Simulation summary

crystal & space group & system & functional & result \\
\hline
ZnO2 & Pa-3, #205 & - & TASK & optical reflectivity at a wavelength of 589 nm 8.672 %; refractive index at 589 nm 1.835; imaginary refractive index (589 nm) 0.000; refractive index at 193 nm 1.934; imaginary refractive index (193 nm) 0.143 \\
Sr2Mn2OSe2F2 & I4/mmm, #139 & no spin & DFT (r2SCAN) & density of states N(E) averaged over approximately E_F ± 0.2 eV 0.940 states/eV per atom; energy referenced to the solution from a ferromagnetic initial guess 2346 meV per Mn atom \\